| Compound | Space group | Method | Calculated minimum direct band gap [eV] |
|---|---|---|---|
| monoclinic Sr$_{2}$LuInTe$_{4}$ | P2/m, monoclinic | HSE06 hybrid DFT | 1.021 |